Calculated properties

[evGW@r²SCAN] KAuSe (Cmcm), Hg substituting for Au, 1 in 8 (remark: doubtful): calculated widest gap in the density of states around EF = 1.583 eV
[HSE] pyrite-type SnO2: calculated widest gap in the density of states around EF = 2.671 eV, calculated energy gap between occupied and unoccupied states = 2.671 eV; vs experimental value: SnO2 (rutile, P42/mnm): band gap = 3.7 eV (0 K)
[vdW-DF2] Ba3Ag2 (R-3, rhombohedral), Au atom occupying an Ag lattice site, 1 in 12: DOS near EF (about ±0.4 eV) = 1.008 states/eV per atom
[r²SCAN] Nb6FeSn2 (P31m, trigonal), neutral Nb vacancy (13-fold site), 27-atom cell: average outward movement of the atoms coordinating the defect site = -0.049 angstrom, max. displacement of host atoms = 0.173 angstrom
[PET-MAD-S 1.6 (machine-learned potential)] Hf4GaSi (I422, tetragonal): formation energy per atom = -0.63 eV per atom
[r²SCAN+rVV10] MgAl2O4 (Cmcm), Mn substituting for Mg, 1 in 6: ΔE_sub = 2.32 eV
[PET-OMat-S+D3(BJ) (machine-learned potential)] Hf2Pt2S3Se5 (P3m1, trigonal), Sc atom occupying a Hf lattice site (site 2 of 2), 1 in 8: ΔE_sub = -0.41 eV
[r²SCAN] Ti2PdSi2 (P4/mbm, tetragonal): DOS near EF (about ±0.4 eV) = 0.530 states/eV per atom
[HSE12s] ZrV2Ga4 (I4/mmm), (101) surface, 12.0 Å film: calculated energy gap = 0.00 eV
[PET-OMat-S (machine-learned potential)] Pb2Si4CGe5 (R3): bulk modulus = 54 GPa
[GGA-PBEsol] (100)-oriented NaLiTe surface (P4/nmm, tetragonal), 11.2 Å film: ionisation energy = 4.63 eV
[HSE] beta-Mg2SiO4, As atom occupying a Si lattice site, 1 in 4: calculated widest gap in the density of states around EF = 2.223 eV, calculated energy gap between occupied and unoccupied states = 1.704 eV, total spin magnetic moment of the cell = 1 μB, maximum atom-resolved spin moment = 0.249 μB; vs experimental value: undoped Mg2SiO4 (forsterite, Pnma): band gap = 7.8 eV
[HSE06+D3(BJ)] Pd5SnSe2 (I4/mmm, tetragonal): calculated energy gap = 0.00 eV
[MACE-MPA-0 (machine-learned potential)] V4Rh4Co (I4/mmm) (remark: without LO-TO splitting): highest phonon wavenumber at q = 0 (without LO–TO splitting) = 223 cm^-1
[r²SCAN] ScRhCu2 (P4/mmm, tetragonal), Mn atom occupying a Rh lattice site, 1 in 8: DOS near EF (about ±0.4 eV) = 0.271 states/eV per atom, spin polarization P close to the Fermi level = -16.46 %, total spin magnetic moment of the cell = 2.199 μB, maximum atom-resolved spin moment = 3.341 μB
[GGA-PBEsol] TaPd14Cu (P4/mmm, tetragonal), Ni atom occupying a Pd lattice site (site 3 of 5), 1 in 28: DOS near EF (about ±0.4 eV) = 1.086 states/eV per atom, spin polarization P close to the Fermi level = -5.21 %, total spin magnetic moment of the cell = 0.885 μB, maximum atom-resolved spin moment = 0.511 μB
[r²SCAN] InAl2BAs4 (R3m, rhombohedral), neutral B on the As site (next to 3 Al and 1 In), 32-atom cell, from the pure elements (remark: doubtful): energy of formation = 2.72 eV
[GGA-PBEsol] (11-20)-oriented CsYCdBr6 surface (P312, trigonal), 14.3 Å film: electron affinity = 3.69 eV
[evGW@r²SCAN] Si6C5Ge (C222, orthorhombic), neutral Si on the Ge site, 48-atom cell: calculated widest gap in the density of states around EF = 0.914 eV, calculated energy gap between occupied and unoccupied states = 0.914 eV
[HSE] (001)-oriented Sr2ZnO3 surface (C2/c, monoclinic), 5.9 Å film: surface energy γ = 1.03 J/m²
[r²SCAN] (110)-oriented MnNiN2 surface (I-42d, tetragonal), 7.5 Å film: DOS near EF (about ±0.2 eV) = 0.616 states/eV per atom
[HSE] (10-10)-oriented LaRuIn surface (P-62m, hexagonal), 19.3 Å film: calculated energy gap = 0.00 eV
[r²SCAN+D3(BJ)-ATM] CdHg2Zn5S8 (P3m1, trigonal), Sb atom occupying a S lattice site (site 5 of 8), 1 in 24: ΔE_sub = 3.23 eV
[GGA-PBEsol] KRbCo4Se4 (Cmmm, orthorhombic): calculated energy gap = 0.00 eV